Computed values

NaB12CP (Ima2) / DFT (r2SCAN) / electric field gradient V$_{zz}$ at Na 0.73 ×10²¹ V/m² / (V$_{xx}$ − V$_{yy}$)/V$_{zz}$ at the Na site 0.68 / Na NQCC (absolute value) 1.83 MHz / highest pure quadrupole resonance frequency of sodium 0.984 MHz / electric field gradient V$_{zz}$ at C 2.46 ×10²¹ V/m² / (V$_{xx}$ − V$_{yy}$)/V$_{zz}$ at the C site 0.02